{"compound": "Y3Pd2Ga", "space_group": "P4/mmm", "method": "DFT (r2SCAN)", "electronic DOS in a window of about ±0.2 eV centered on the Fermi energy [states/eV per atom]": 0.521, "isotropically averaged Drude plasma energy [eV]": 4.772, "basal-plane Drude plasma energy ħω_p [eV]": 5.029, "unscreened plasma frequency along c [eV]": 4.212, "⟨ρλ⟩ (orientational average) [10⁻¹⁶ Ω m²]": 13.44, "ab-plane ρ × λ [10⁻¹⁶ Ω m²]": 11.89}
{"compound": "CoCu2In2", "space_group": "P3m1", "method": "PET-OMat-S (machine-learned potential)", "E_form [eV/atom]": 0.1}
{"compound": "alpha-Zr2N2S", "system": "-1.6% uniaxial strain parallel to [0001]", "method": "MACE-MPA-0+D3(BJ) (machine-learned potential)", "strain-induced change in total energy [meV/atom]": 2.801, "applied uniaxial stress (σ > 0 for tension) [GPa]": -3.833}
{"compound": "KPdO6Br", "space_group": "P312", "method": "hybrid DFT (HSE06)", "theoretical lowest direct bandgap [eV]": 3.245}
{"compound": "LuAg2In", "space_group": "I4/mmm", "method": "hybrid DFT (HSE06)", "electronic DOS in a window of about ±0.4 eV centered on the Fermi energy [states/eV per atom]": 0.277}
{"compound": "ZnInGaSe3Te", "space_group": "P1", "method": "DFT (PBEsol)", "lowest zone-center optical phonon frequency (negative if imaginary) [cm⁻¹]": 61.53}
{"compound": "Na2ZrCl6", "space_group": "R-3", "method": "MGGAC", "direction-averaged hole mass mh (harmonic mean) [m0]": 1.638}
{"compound": "Mg2NiAu", "space_group": "Fm-3m", "method": "DFT (r2SCAN)", "remark": "without LO-TO splitting", "highest-frequency Γ mode without LO–TO splitting [cm⁻¹]": 296}